DFT results

monoclinic K₂Cr₂O₅ (C2/m) by r²SCAN+U → atomic volume 14.5 Å3/atom